ωB97X-D3(BJ) run on gaseous CClBrI2⁻, doublet, anion of: bromochlorodiiodomethane finished: C-Cl distance = 1.756 Å, C-Br distance = 1.930 Å, shortest C-I distance (center to ligand) = 2.128 Å, longest C-I distance (center to ligand) = 2.736 Å, Br-C-Cl angle = 110 degrees, smallest Br-C-I angle = 109 degrees
ωB97X-D3(BJ) run on gaseous CClI, name: chloroiodomethylene finished: C-Cl distance = 1.690 Å, C-I distance = 2.085 Å, Cl-C-I angle = 110 degrees
ωB97X-D3(BJ) run on transition state for WCl5 + Si(OCH3)(OSiH3)3 → W(OSi(OSiH3)3)Cl4 + CH3Cl in the gas phase, doublet path, step 2 of 2; second reactant: a molecular model of a methoxy group; surface modeled: silica finished: C-Cl distance (bond that the reaction forms) = 2.64 Å, C-Cl Mayer bond order (bond that the reaction forms) = 0.15
ωB97X-D3(BJ) run on gas-phase reaction SiCl3(CH2CH2CH3) + Si(OCH3)(OSiH3)3 → Si(OSiH3)3(OSiCl2(CH2CH2CH3)) + CH3Cl, second reactant: a molecular model of a methoxy group; surface modeled: silica finished: C-Cl distance (new bond in the second product) = 1.77 Å, C-Cl Mayer bond order (new bond in the second product) = 0.97, Hirshfeld charge on the C in the second product = -0.08 e
ωB97X-D3(BJ) run on gaseous CCl2I⁻, singlet, anion of: dichloroiodomethyl radical finished: C-Cl distance (center to ligand) = 1.844 Å, C-I distance = 2.262 Å, Cl-C-Cl angle = 104 degrees, Cl-C-I angle = 103 degrees